| Formula | Symmetry | Functional | Result | lab value |
|---|---|---|---|---|
| α-MnMoO4-type chromium orthovanadate | C2/m, no. 12 | r2SCAN | theoretical band gap 2.0 eV | CrVO4 (phase II): band gap = 2.6 eV |
| In2Si2O7 | C2/m | BSE on r2SCAN | O K-edge XLD 2.60 Mb; Bethe-Salpeter exciton binding energy E$_b$ of the first O 1s absorption peak 0.0 eV | - |
| Tm$_4$Bi$_3$Te | Cmmm, no. 65 | r2SCAN+rVV10 | incompressibility 66 GPa | - |
| YPdGe$_2$ | Immm, no. 71 | r2SCAN | volume 19 Å³/atom | - |